{"compound": "the gas-phase reaction TeI → Te + I", "method": "a collision-limit estimate on r²SCAN-D4//PBE0-D3(BJ)", "remark": "not checked against measurements; spin-orbit coupling is treated only roughly", "common logarithm of an upper bound on the high-pressure-limit rate constant in s⁻¹ at 200 °C": -6.1, "common logarithm of an upper bound on the high-pressure-limit rate constant in s⁻¹ at 300 °C": -2.5, "common logarithm of an upper bound on the high-pressure-limit rate constant in s⁻¹ at 400 °C": 0.0}
{"compound": "gas-phase reaction MoO2(NEtMe)2 → MoO2(NEtMe) + NEtMe", "method": "a collision-limit estimate on ωB97M-V//PBE0-D3(BJ)", "remark": "not checked against measurements", "common logarithm of an upper bound on the high-pressure-limit rate constant in s⁻¹ at 200 °C": -14.2, "common logarithm of an upper bound on the high-pressure-limit rate constant in s⁻¹ at 300 °C": -8.1, "common logarithm of an upper bound on the high-pressure-limit rate constant in s⁻¹ at 400 °C": -3.9}
{"compound": "gas-phase reaction Zr(nPr)Cl3 → ZrCl3 + nPr", "method": "a collision-limit estimate on ωB97M-V//PBE0-D3(BJ)", "remark": "not checked against measurements", "common logarithm of an upper bound on the high-pressure-limit rate constant in s⁻¹ at 200 °C": -11.5, "common logarithm of an upper bound on the high-pressure-limit rate constant in s⁻¹ at 300 °C": -6.1, "common logarithm of an upper bound on the high-pressure-limit rate constant in s⁻¹ at 400 °C": -2.4}
{"compound": "the gas-phase reaction GaMeF2 → GaMeF + F", "method": "a collision-limit estimate on ωB97M(2)//PBE0-D3(BJ)", "remark": "not checked against measurements", "common logarithm of an upper bound on the high-pressure-limit rate constant in s⁻¹ at 200 °C": -41.8, "common logarithm of an upper bound on the high-pressure-limit rate constant in s⁻¹ at 300 °C": -31.5, "common logarithm of an upper bound on the high-pressure-limit rate constant in s⁻¹ at 400 °C": -24.3}
{"compound": "gas-phase reaction PPhCl2 → PCl2 + Ph", "method": "a collision-limit estimate on ωB97M-V//PBE0-D3(BJ)", "remark": "not checked against measurements", "common logarithm of an upper bound on the high-pressure-limit rate constant in s⁻¹ at 200 °C": -17.9, "common logarithm of an upper bound on the high-pressure-limit rate constant in s⁻¹ at 300 °C": -11.4, "common logarithm of an upper bound on the high-pressure-limit rate constant in s⁻¹ at 400 °C": -6.8}
{"compound": "gas-phase reaction InCl3(NMe3) → InCl3 + NMe3", "method": "a collision-limit estimate on r²SCAN-D4//PBE0-D3(BJ)", "remark": "not checked against measurements", "common logarithm of an upper bound on the high-pressure-limit rate constant in s⁻¹ at 200 °C": 2.4, "common logarithm of an upper bound on the high-pressure-limit rate constant in s⁻¹ at 300 °C": 5.2, "common logarithm of an upper bound on the high-pressure-limit rate constant in s⁻¹ at 400 °C": 7.2}
{"compound": "gas-phase reaction TeCl(OMe) → TeCl + OMe", "method": "a collision-limit estimate on CCSD(T)//PBE0-D3(BJ)", "remark": "not checked against measurements; spin-orbit coupling is treated only roughly", "common logarithm of an upper bound on the high-pressure-limit rate constant in s⁻¹ at 200 °C": -7.1, "common logarithm of an upper bound on the high-pressure-limit rate constant in s⁻¹ at 300 °C": -2.9, "common logarithm of an upper bound on the high-pressure-limit rate constant in s⁻¹ at 400 °C": 0.1}
{"compound": "gas-phase reaction Ir(thd)(CO)2 → Ir(thd)(CO) + CO", "system": "thd: 2,2,6,6-tetramethyl-3,5-heptanedionato", "method": "a collision-limit estimate on CCSD(T)//PBE0-D3(BJ)", "remark": "not checked against measurements", "common logarithm of an upper bound on the high-pressure-limit rate constant in s⁻¹ at 200 °C": -12.8, "common logarithm of an upper bound on the high-pressure-limit rate constant in s⁻¹ at 300 °C": -7.3, "common logarithm of an upper bound on the high-pressure-limit rate constant in s⁻¹ at 400 °C": -3.5}
{"compound": "gas-phase reaction ReI6 → ReI5 + I", "method": "a collision-limit estimate on ωB97M(2)//PBE0-D3(BJ)", "remark": "not checked against measurements; the functionals disagree widely; a species has a lower, rearranged form; at the collision or kT/h limit", "common logarithm of an upper bound on the high-pressure-limit rate constant in s⁻¹ at 200 °C": 13.0, "common logarithm of an upper bound on the high-pressure-limit rate constant in s⁻¹ at 300 °C": 13.1, "common logarithm of an upper bound on the high-pressure-limit rate constant in s⁻¹ at 400 °C": 13.1}
{"compound": "gas-phase reaction In(acnac) → In + acnac", "system": "acnac: 4-methylamino-3-penten-2-onato", "method": "a collision-limit estimate on r²SCAN-D4//PBE0-D3(BJ)", "remark": "not checked against measurements; spin-orbit coupling is treated only roughly", "common logarithm of an upper bound on the high-pressure-limit rate constant in s⁻¹ at 200 °C": -20.6, "common logarithm of an upper bound on the high-pressure-limit rate constant in s⁻¹ at 300 °C": -14.1, "common logarithm of an upper bound on the high-pressure-limit rate constant in s⁻¹ at 400 °C": -9.5}
{"compound": "gas-phase reaction Rh(hfac)(CO)2 → Rh(hfac)(CO) + CO", "system": "hfac: hexafluoroacetylacetonato", "method": "a collision-limit estimate on PBE0-D3(BJ)", "remark": "not checked against measurements", "common logarithm of an upper bound on the high-pressure-limit rate constant in s⁻¹ at 200 °C": -6.6, "common logarithm of an upper bound on the high-pressure-limit rate constant in s⁻¹ at 300 °C": -2.3, "common logarithm of an upper bound on the high-pressure-limit rate constant in s⁻¹ at 400 °C": 0.8}
{"compound": "gas-phase reaction NbF5(SMe2) → NbF5 + Me2S", "method": "a collision-limit estimate on PBE0-D3(BJ)", "remark": "not checked against measurements", "common logarithm of an upper bound on the high-pressure-limit rate constant in s⁻¹ at 200 °C": 8.6, "common logarithm of an upper bound on the high-pressure-limit rate constant in s⁻¹ at 300 °C": 10.2, "common logarithm of an upper bound on the high-pressure-limit rate constant in s⁻¹ at 400 °C": 11.3}
{"compound": "gas-phase reaction SnHI3 → SnI3 + H", "method": "a collision-limit estimate on ωB97M(2)//PBE0-D3(BJ)", "remark": "not checked against measurements", "common logarithm of an upper bound on the high-pressure-limit rate constant in s⁻¹ at 200 °C": -13.1, "common logarithm of an upper bound on the high-pressure-limit rate constant in s⁻¹ at 300 °C": -7.9, "common logarithm of an upper bound on the high-pressure-limit rate constant in s⁻¹ at 400 °C": -4.2}
{"compound": "the gas-phase reaction Cr(CO)5(NCMe) → Cr(CO)4(NCMe) + CO", "system": "NCMe: acetonitrile", "method": "a collision-limit estimate on ωB97M(2)//PBE0-D3(BJ)", "remark": "not checked against measurements", "common logarithm of an upper bound on the high-pressure-limit rate constant in s⁻¹ at 200 °C": 1.0, "common logarithm of an upper bound on the high-pressure-limit rate constant in s⁻¹ at 300 °C": 4.2, "common logarithm of an upper bound on the high-pressure-limit rate constant in s⁻¹ at 400 °C": 6.4}
{"compound": "gas-phase reaction InMe2(NH2) → InMe2 + NH2", "method": "a collision-limit estimate on PBE0-D3(BJ)", "remark": "not checked against measurements", "common logarithm of an upper bound on the high-pressure-limit rate constant in s⁻¹ at 200 °C": -15.9, "common logarithm of an upper bound on the high-pressure-limit rate constant in s⁻¹ at 300 °C": -10.0, "common logarithm of an upper bound on the high-pressure-limit rate constant in s⁻¹ at 400 °C": -5.8}
{"compound": "gas-phase reaction GaEt3(NHMe2) → GaEt3 + HNMe2", "method": "a collision-limit estimate on r²SCAN-D4//PBE0-D3(BJ)", "remark": "not checked against measurements", "common logarithm of an upper bound on the high-pressure-limit rate constant in s⁻¹ at 200 °C": 9.4, "common logarithm of an upper bound on the high-pressure-limit rate constant in s⁻¹ at 300 °C": 11.0, "common logarithm of an upper bound on the high-pressure-limit rate constant in s⁻¹ at 400 °C": 12.1}
{"compound": "gas-phase reaction AlI → Al + I", "method": "a collision-limit estimate on ωB97M-V//PBE0-D3(BJ)", "remark": "not checked against measurements", "common logarithm of an upper bound on the high-pressure-limit rate constant in s⁻¹ at 200 °C": -24.2, "common logarithm of an upper bound on the high-pressure-limit rate constant in s⁻¹ at 300 °C": -17.4, "common logarithm of an upper bound on the high-pressure-limit rate constant in s⁻¹ at 400 °C": -12.6}
{"compound": "the gas-phase reaction SiH2(OMe2) → SiH2 + Me2O", "method": "a collision-limit estimate on CCSD(T)//PBE0-D3(BJ)", "remark": "not checked against measurements", "common logarithm of an upper bound on the high-pressure-limit rate constant in s⁻¹ at 200 °C": 8.1, "common logarithm of an upper bound on the high-pressure-limit rate constant in s⁻¹ at 300 °C": 9.6, "common logarithm of an upper bound on the high-pressure-limit rate constant in s⁻¹ at 400 °C": 10.7}
{"compound": "the gas-phase reaction SbH2F → SbH2 + F", "method": "a collision-limit estimate on r²SCAN-D4//PBE0-D3(BJ)", "remark": "not checked against measurements", "common logarithm of an upper bound on the high-pressure-limit rate constant in s⁻¹ at 200 °C": -29.9, "common logarithm of an upper bound on the high-pressure-limit rate constant in s⁻¹ at 300 °C": -21.8, "common logarithm of an upper bound on the high-pressure-limit rate constant in s⁻¹ at 400 °C": -16.1}
{"compound": "gas-phase reaction Ti(NMe2)3(OMe) → Ti(NMe2)2(OMe) + NMe2", "method": "a collision-limit estimate on r²SCAN-D4//PBE0-D3(BJ)", "remark": "not checked against measurements", "common logarithm of an upper bound on the high-pressure-limit rate constant in s⁻¹ at 200 °C": -14.9, "common logarithm of an upper bound on the high-pressure-limit rate constant in s⁻¹ at 300 °C": -8.8, "common logarithm of an upper bound on the high-pressure-limit rate constant in s⁻¹ at 400 °C": -4.6}
{"compound": "gas-phase reaction Si(CH2Ph)(NMe2)3 → Si(NMe2)3 + CH2Ph", "method": "a collision-limit estimate on r²SCAN-D4//PBE0-D3(BJ)", "remark": "not checked against measurements", "common logarithm of an upper bound on the high-pressure-limit rate constant in s⁻¹ at 200 °C": -11.8, "common logarithm of an upper bound on the high-pressure-limit rate constant in s⁻¹ at 300 °C": -6.1, "common logarithm of an upper bound on the high-pressure-limit rate constant in s⁻¹ at 400 °C": -2.1}
{"compound": "gas-phase reaction Cu(dmap) → Cu + dmap", "system": "dmap: 1-dimethylamino-2-propoxo", "method": "a collision-limit estimate on r²SCAN-D4//PBE0-D3(BJ)", "remark": "not checked against measurements", "common logarithm of an upper bound on the high-pressure-limit rate constant in s⁻¹ at 200 °C": -13.6, "common logarithm of an upper bound on the high-pressure-limit rate constant in s⁻¹ at 300 °C": -8.2, "common logarithm of an upper bound on the high-pressure-limit rate constant in s⁻¹ at 400 °C": -4.5}
{"compound": "the gas-phase reaction GeMeCl3 → GeMeCl2 + Cl", "method": "a collision-limit estimate on r²SCAN-D4//PBE0-D3(BJ)", "remark": "not checked against measurements", "common logarithm of an upper bound on the high-pressure-limit rate constant in s⁻¹ at 200 °C": -24.8, "common logarithm of an upper bound on the high-pressure-limit rate constant in s⁻¹ at 300 °C": -17.4, "common logarithm of an upper bound on the high-pressure-limit rate constant in s⁻¹ at 400 °C": -12.2}
{"compound": "the gas-phase reaction Al(SiMe3)3 → Al(SiMe3)2 + SiMe3", "method": "a collision-limit estimate on ωB97M(2)//PBE0-D3(BJ)", "remark": "not checked against measurements", "common logarithm of an upper bound on the high-pressure-limit rate constant in s⁻¹ at 200 °C": -11.7, "common logarithm of an upper bound on the high-pressure-limit rate constant in s⁻¹ at 300 °C": -6.3, "common logarithm of an upper bound on the high-pressure-limit rate constant in s⁻¹ at 400 °C": -2.5}